DFT results

vapor-phase ligand metathesis of InHCl2 with AlH3 giving InH2Cl and AlH2Cl
functional: ωB97X-D3(BJ)
In-H distance (new bond, first product): 1.70 Å
In–H Mayer bond order in the first product (new bond): 0.95
net atomic charge of In in the first product by Hirshfeld partitioning: 0.55 e
distance between the newly bonded Al and Cl atoms in the second product: 2.10 Å
BO_Mayer(Al–Cl) of the new bond in product 2: 1.18
Hirshfeld charge at the Al center of the second product: 0.52 e